Calculated properties

crystal, space group, system, theory, remark, result
orthorhombic silver lead telluride (Ag2PbTe3), Cmc2_1, on the lattice of Ag2GeTe3, r2SCAN, -, N(E) within ~0.4 eV of E_F 0.606 states/eV per atom
tetragonal ytterbium iron germanide (YbFe2Ge2), I4/mmm, spins alternating (110) planes, r²SCAN+rVV10, -, N(E) within ~0.4 eV of E_F 2.518 states/eV per atom; largest atomic spin magnetic moment 2.600 μB; energy relative to the ferromagnetically initialized state 81.36 meV per Fe atom
orthorhombic vanadium cobalt nickel silicide (V4CoNi3Si4), Pmm2, at 6 GPa, PBEsol, -, N(E) within ~0.4 eV of E_F 0.637 states/eV per atom
tetragonal intermetallic LiNbIrAl, P-42m, -, TASK, -, N(E) within ~0.4 eV of E_F 0.159 states/eV per atom
tetragonal intermetallic CrPt2Al, P4/mmm, on the lattice of CrPt2Ga, MS2, -, N(E) within ~0.4 eV of E_F 0.380 states/eV per atom; largest atomic spin magnetic moment 3.380 μB
tetragonal rubidium lithium chromium oxide (RbLi2CrO4), I-42m, no spin, r2SCAN, -, N(E) within ~0.4 eV of E_F 0.653 states/eV per atom; energy difference ΔE relative to the ferromagnetically initialised solution 558.5 meV per Cr atom
rhombohedral palladium zinc oxide (Pd4ZnO8), R-3m, -, r²SCAN-L, -, N(E) within ~0.4 eV of E_F 0.585 states/eV per atom
cubic intermetallic TaTcIrAl, F-43m, -, LDA, -, N(E) within ~0.4 eV of E_F 0.090 states/eV per atom
trigonal strontium iron niobium oxide (Sr3FeNb2O9), P-3m1, -, r2SCAN, doubtful, N(E) within ~0.4 eV of E_F 0.158 states/eV per atom
triclinic Pt2S3Te, P-1, -, rev-vdW-DF2, -, N(E) within ~0.4 eV of E_F 0.242 states/eV per atom; energy relative to the Pm ordering 5.063 meV per atom
HfTi3SiC2, Cmcm, -, HSE06, -, N(E) within ~0.4 eV of E_F 0.336 states/eV per atom
hexagonal intermetallic Y2HfTaZn12, P-6m2, -, r2SCAN, -, N(E) within ~0.4 eV of E_F 0.389 states/eV per atom
hexagonal intermetallic MoAl5, P6_322, -, r²SCAN+rVV10, -, N(E) within ~0.4 eV of E_F 0.175 states/eV per atom; ΔE (vs. P321 phase) -6.27 meV per atom
rhombohedral In4Al3P5Bi2, R3m, -, PBEsol, -, N(E) within ~0.4 eV of E_F 0.334 states/eV per atom
tetragonal intermetallic Pt3CuNiAl3, I4mm, -2% biaxial strain in the (100) plane, r2SCAN, -, N(E) within ~0.4 eV of E_F 0.412 states/eV per atom; elastic strain energy 8.826 meV per atom; mean biaxial stress (tension positive) -5.100 GPa
trigonal CGe14Si, P3m1, -, SCAN, -, N(E) within ~0.4 eV of E_F 0.071 states/eV per atom
monoclinic hafnium titanium zirconium telluride (HfTiZr2Te8), C2, -, vdW-DF3-opt2, -, N(E) within ~0.4 eV of E_F 0.397 states/eV per atom
monoclinic Re3WTe2S2Se4, Pm, -, rev-vdW-DF2, -, N(E) within ~0.4 eV of E_F 0.379 states/eV per atom
tetragonal titanium iron cobalt silicide (TiFeCoSi), P4_2/mmc, -, OFR2, -, N(E) within ~0.4 eV of E_F 0.709 states/eV per atom
rhombohedral intermetallic MnNi7, R-3m, on the lattice of MnPd7, r2SCAN, -, N(E) within ~0.4 eV of E_F 1.011 states/eV per atom; spin polarisation of the electronic states near the Fermi level -64.25 %; largest atomic spin magnetic moment 4.476 μB
rhombohedral Ge3Bi2Te6, R3m, at 0.5 GPa, rev-vdW-DF2, "doubtful: the average over energy may be far from the value at the Fermi level itself, and can even change the other way", N(E) within ~0.4 eV of E_F 0.256 states/eV per atom
monoclinic tantalum titanium tin selenide (TaTiSn2Se8), C2/m, -, OFR2, -, N(E) within ~0.4 eV of E_F 0.378 states/eV per atom
orthorhombic gold silver indium antimonide (Au3AgIn3Sb2), C222_1, -, PBEsol, -, N(E) within ~0.4 eV of E_F 0.348 states/eV per atom; energy relative to the I-4m2 ordering -5.850 meV per atom
cubic barium manganese niobium oxide (Ba2MnNbO6), Fm-3m, spins alternating (111) planes, r2SCAN, -, N(E) within ~0.4 eV of E_F 0.270 states/eV per atom; largest atomic spin magnetic moment 3.715 μB; energy relative to the FM-initialized state 182.8 meV per Mn atom
orthorhombic intermetallic TiCo6Pt5, Cmmm, -, r2SCAN, doubtful, N(E) within ~0.4 eV of E_F 0.827 states/eV per atom; spin polarisation of the electronic states near the Fermi level -54.45 %; largest atomic spin magnetic moment 1.976 μB
tetragonal silver gallium oxide (Ag2GaO4), I4_1/a, -, PBEsol, "doubtful: the average over energy may be far from the value at the Fermi level itself, and can even change the other way", N(E) within ~0.4 eV of E_F 0.496 states/eV per atom
orthorhombic hafnium zirconium ruthenium germanide (HfZr2Ru4Ge4), Immm, -, HSE06, -, N(E) within ~0.4 eV of E_F 0.444 states/eV per atom
triclinic Hf2CoNiSi2Ge2, P1, P1 order with 50% unlike pairs, AM05, -, N(E) within ~0.4 eV of E_F 0.385 states/eV per atom
Sr3Rh7Cu2, R-3m, at 10 GPa, HSE06, -, N(E) within ~0.4 eV of E_F 0.607 states/eV per atom
monoclinic hafnium vanadium tin sulfide (HfV2SnS8), P2/m, spins ferromagnetic, r2SCAN, -, N(E) within ~0.4 eV of E_F 0.382 states/eV per atom; spin polarisation of the electronic states near the Fermi level 79.56 %; largest atomic spin magnetic moment 1.233 μB
In2Sb4N3P3, P3m1, -, TASK, -, N(E) within ~0.4 eV of E_F 0.333 states/eV per atom
Magnéli phase Ti9O17, -, -2% biaxial strain in the (010) plane, r²SCAN+D3(BJ)-ATM, -, N(E) within ~0.4 eV of E_F 0.472 states/eV per atom; elastic strain energy 10.01 meV per atom; mean biaxial stress (tension positive) -8.002 GPa